DFT results

Compound & Space group & Case & Theory & Result \\
\hline
triclinic C$_4$H$_{12}$I$_4$N$_2$ & P$\bar{1}$, No. 2 & under 3 GPa & GW (G0W0@r²SCAN) & computed smallest direct gap 3.587 eV \\
tetragonal Lu$_3$NZn & P4/mmm, No. 123 & - & SevenNet-0 (machine-learned potential) & VRH shear modulus G 28.25 GPa; Young's modulus E in the Hill approximation 76.17 GPa; elastic stiffness coefficient c$_{11}$ 124.8 GPa; elastic stiffness coefficient c$_{12}$ 62.36 GPa; elastic stiffness coefficient c$_{13}$ 65.33 GPa; elastic stiffness coefficient c$_{33}$ 116.6 GPa \\